DFT results

Compound & Space group & System & experiment & Functional & Remark & Theoretical E_g^dir [eV] \\
\hline
cubic perovskite BaZrO₃ & - & initial space group Amm2 & smallest direct gap 5.3 eV (cubic perovskite, Γ-Γ) & HSE06@PBE & - & 5.233 \\
orthorhombic BeIBr & Ima2 & (001) plane strained biaxially by -3.6%, remaining dimensions unchanged & - & PBE+D3(BJ) & - & 4.252 \\
orthorhombic Pb₄S₂SeTe & Pmm2 & P = 2 GPa & - & rev-vdW-DF2 & doubtful: the gap is so narrow that the bands may be crossed or inverted & 0.435 \\
triclinic Al₂TaNbN₄O₂ & P1 & - & - & HSE03 & - & 3.819 \\